Computed values

Crystal; Space group; System; Functional; Remark; Result
β-Ga2O3; C2/m; interstitial N, in the lowest form on its migration path; r²SCAN; "a rival form or path lies close; not checked against measurements"; "minimum principal component of the elastic dipole tensor, charge state +3, Fermi level at the valence band maximum (positive for expansion) 5.4 eV; intermediate principal value of the elastic dipole tensor (positive = expansive) for charge state +3, Fermi level at the VBM 9.9 eV; elastic dipole tensor, max. principal value (q = +3, EF at VBM, > 0 for expansion) 21.5 eV"
an isolated pair of neutral Rb and Lu atoms; -; lowest electronic state found, relative to the separate atoms; scalar-relativistic ωB97M-V; not checked against measurements; "interaction energy at a separation of 2.4 Å 2.004 eV; interaction energy at a separation of 2.6 Å 1.160 eV; interaction energy at a separation of 2.8 Å 0.688 eV; interaction energy at a separation of 3 Å 0.431 eV; interaction energy at a separation of 3.25 Å 0.180 eV"
HfO2(-111) (monoclinic, fluorinated, F coverage 18.3 nm⁻²); -; O atom (bonded to Mo) of intact adsorbed MoO2Cl2, 0.76 nm⁻² coverage; HSE06 ΔSCF on r2SCAN+rVV10 geometries; "its lab check passed, but had no case like this; the surface is metastable, as it has a lower form; a bond of the surface opens"; "EB(O 1s) (adsorbate-free surface E_vac = 0, calibrated to one experimental line) 538.69 eV; O 1s binding energy shift relative to the substrate peak 0.74 eV"
neutral Se atom interacting with a neutral Rh atom in vacuum; -; lowest-lying state found, central collision (b = 0), energy in the centre-of-mass frame; scalar-relativistic Hartree-Fock; not checked against measurements; "internuclear separation at closest approach for E = 1 eV 1.943 angstrom; internuclear separation at closest approach for E = 3 eV 1.818 angstrom; internuclear separation at closest approach for E = 10 eV 1.605 angstrom; internuclear separation at closest approach for E = 30 eV 1.375 angstrom; internuclear separation at closest approach for E = 100 eV 1.119 angstrom; internuclear separation at closest approach for E = 300 eV 0.886 angstrom"
wurtzite AlN alloyed with Mg and Si at 16.7% and 16.7% of the cation sites, respectively; -; zero external stress, random alloy modelled by one Al32Mg8Si8N48 SQS, no domain walls; r2SCAN+rVV10; not checked against measurements; "stiffness coefficient C11 375 GPa; stiffness coefficient C12 133 GPa; stiffness coefficient C13 105 GPa; stiffness coefficient C33 348 GPa; stiffness coefficient C44 114 GPa"
hydroxylated (0001) surface of α-Al2O3 at a bridging OH coverage of 15.3 nm⁻²; -; band of the antisymmetric Hf-Cl stretch of Cl bonded to Hf (one mode per cell) at the reacting site before the step O-H* + O-HfCl3* → (O)2HfCl2* + HCl (earlier: HfCl4 binds at O-H and loses Cl as HCl), slab model with a cell area of 1.4 nm²; rev-vdW-DF2; "not checked against measurements; less sure, as it couples to atoms that were held"; absolute IR intensity A per cell (E-field perpendicular to the surface) 6.0 km/mol
β-Si3N4(0001) with 6.0 NH2 and 6.0 NH per nm²; -; "band of the rock of CH3 bonded to N (mixed with the antisymmetric deformation of CH3 bonded to N; the highest in wavenumber of 4 such; one mode per cell) at the reacting site after the step N-H* + SiMe3(NMe2) → N-SiMe2(NMe2)* + CH4, 1.5 nm² cell"; r2SCAN+rVV10; "such values missed their lab check in r2SCAN+rVV10; the product may have lower forms"; harmonic vibrational frequency 1289 1/cm
Bi_Hf at the 180° domain wall on (010) in polar orthorhombic Hf0.5Zr0.5O2 (space group Pca2_1); -; cations ordered in alternating (001) layers, Pbca-type wall reversing the tetragonal pattern but keeping polar-layer registry, q = -1 defect on the (0, 0, 0) site of the paraelectric parent cell, one per 53 Å² of wall, switching path with O going through the cation plane; HSE06 on r2SCAN+rVV10 geometries; "not checked against measurements; uncorrected for its images' field, which can attract the wall"; "Eb (wall step through the defect, easier direction) 0.928 eV; energy barrier for the DW to step through the point defect, hard direction of motion 0.987 eV; overall energy barrier for the domain wall to pass the defect, easier direction 0.928 eV; overall migration barrier of the domain wall past the defect in the harder direction 0.995 eV"
gaseous SiH(CF3); -; name: hydrido(trifluoromethyl)silicon; ωB97M-V//ωB97X-D3(BJ); not checked against measurements; "VIE 10.04 eV; adiabatic ionization potential 9.53 eV; EA_vert 1.52 eV; first VDE of the corresponding monoanion 1.72 eV"
Co(PF3)4* fragmentation step giving Co(PF3)3* + PF3* on a CoSi(100) slab with an Co/Si mixed termination; -; -; rev-vdW-DF2; this method puts whole depositions too far uphill; reaction energy with each species adsorbed separately -2.46 eV
Cu; Fm-3m, #225; substitutional P-S pair (both on Cu sites), 108-site cell, d_pair = 3.69 Å, site-to-site distance 3.57 Å, 4 host neighbors in common; r²SCAN; this method missed its lab check on indium's pairs in Cu and Ag; binding energy (positive for attraction) 0.083 eV
gaseous TiCp2Cl2; -; name: dichlorobis(cyclopentadienyl)titanium; ωB97X-D3(BJ); -; centroid–Ti–centroid angle of the Cp rings 132 °